Computed values

compound  symmetry  method  result
Ni$_2$NaP$_3$O$_{10}$  P2$_1$/m, #11  r2SCAN+U  nearest neighbours (P–O) 1.49 Å; nearest neighbours (Ni–O) 2.05 Å; nearest neighbours (Na–O) 2.20 Å
Sn$_7$Cu$_4$Ca$_3$  C2/m, #12  r²SCAN  nearest neighbours (Cu–Sn) 2.61 Å; nearest neighbours (Ca–Cu) 3.18 Å; nearest neighbours (Ca–Sn) 3.20 Å
AlNi$_{14}$Nb  P4/mmm, #123  r²SCAN  nearest neighbours (Ni–Ni) 2.45 Å; nearest neighbours (Nb–Ni) 2.50 Å; nearest neighbours (Ni–Al) 2.50 Å
PtPd$_2$Ba$_4$O$_{10}$  P2$_1$/c, #14  r²SCAN  nearest neighbours (Pd–O) 1.97 Å; nearest neighbours (Pt–O) 2.02 Å; nearest neighbours (Ba–O) 2.53 Å
C13H14Cl2CoN2  P21/m  r2SCAN+rVV10  nearest neighbours (H–C) 1.08 Å; nearest neighbours (N–C) 1.34 Å; nearest neighbours (C–C) 1.38 Å; nearest neighbours (N–Co) 2.01 Å; nearest neighbours (Co–Cl) 2.24 Å
BaKI$_2$Br  Cmcm, #63  r2SCAN+rVV10  nearest neighbours (Ba–Br) 3.18 Å; nearest neighbours (K–Br) 3.29 Å; nearest neighbours (Ba–I) 3.43 Å
SmCeO$_2$Cl$_2$  P4mm, #99  r2SCAN+U  nearest neighbours (Sm–O) 2.32 Å; nearest neighbours (Ce–O) 2.35 Å; nearest neighbours (Sm–Cl) 3.09 Å
Cu3Au2Al  Cmmm  r²SCAN  nearest neighbours (Cu–Al) 2.58 Å; nearest neighbours (Cu–Au) 2.65 Å
Co$_3$La$_2$SrO$_9$  P-1, #2  r2SCAN+U  nearest neighbours (Co–O) 1.86 Å; nearest neighbours (La–O) 2.43 Å; nearest neighbours (Sr–O) 2.52 Å
SnBaSe2F  P4/nmm  r2SCAN+rVV10  nearest neighbours (Sn–Se) 2.55 Å; nearest neighbours (Ba–F) 2.62 Å
Sn$_2$RhMgLa  P4/nmm, #129  r²SCAN  nearest neighbours (Rh–Sn) 2.60 Å; nearest neighbours (Mg–Sn) 2.94 Å; nearest neighbours (La–Sn) 3.47 Å
CuMg$_3$Sc$_3$Ge$_2$  P-62m, #189  r²SCAN  nearest neighbours (Mg–Cu) 2.64 Å; nearest neighbours (Mg–Ge) 2.69 Å; nearest neighbours (Sc–Cu) 2.90 Å
Cu$_2$PdMg$_4$  R-3m, #166  r²SCAN  nearest neighbours (Mg–Cu) 2.64 Å; nearest neighbours (Mg–Pd) 2.74 Å
PtCu5Al6  Immm  r²SCAN  nearest neighbours (Cu–Al) 2.52 Å; nearest neighbours (Pt–Al) 2.60 Å
K2ZrWN4  I-4  r²SCAN  nearest neighbours (W–N) 1.86 Å; nearest neighbours (Zr–N) 2.05 Å; nearest neighbours (K–N) 2.84 Å
TiCaLiF$_6$  Cc, #9  r2SCAN+U  nearest neighbours (Ti–F) 1.94 Å; nearest neighbours (Li–F) 1.99 Å; nearest neighbours (Ca–F) 2.26 Å
PbTcO4F  C2/m  r2SCAN+rVV10  nearest neighbours (Tc–O) 1.70 Å; nearest neighbours (Pb–F) 2.26 Å
Li3CeAs2  P-3m1  r²SCAN  nearest neighbours (Li–As) 2.59 Å; nearest neighbours (Li–Li) 2.68 Å; nearest neighbours (Ce–As) 3.08 Å
Ca2Au5Ga3  Cmc21  r²SCAN  nearest neighbours (Au–Ga) 2.55 Å; nearest neighbours (Ca–Au) 2.94 Å
TcSrTeO$_6$  P312, #149  r²SCAN  nearest neighbours (Te–O) 1.94 Å; nearest neighbours (Tc–O) 2.02 Å; nearest neighbours (Sr–O) 2.53 Å
CaPdPtIn2  P4/nmm  r²SCAN  nearest neighbours (Pt–In) 2.65 Å; nearest neighbours (Pd–In) 2.67 Å; nearest neighbours (Ca–Pt) 3.24 Å
Cu$_2$MgP$_2$  P-3m1, #164  r²SCAN  nearest neighbours (Cu–P) 2.31 Å; nearest neighbours (Mg–P) 2.72 Å
Pu$_2$Te$_4$O$_{11}$Cl$_2$  P-1, #2  r²SCAN  nearest neighbours (Te–O) 1.84 Å; nearest neighbours (Pu–O) 2.15 Å; nearest neighbours (Te–Cl) 2.79 Å
PdGe2  Pnnm  r²SCAN  nearest neighbours (Ge–Ge) 2.51 Å; nearest neighbours (Pd–Ge) 2.53 Å